Computed values

## bcc Cr, (1 1 1)-oriented surface, 4.1 Å thick film
WC results
electron work function: 4.02 eV
expt.: Cr (Im-3m): work function 4.5 eV (approximate)

## C54 TiGe2, (0 0 1)-oriented surface, 10.9 Å thick film
GGA-PBE results
electron work function: 4.04 eV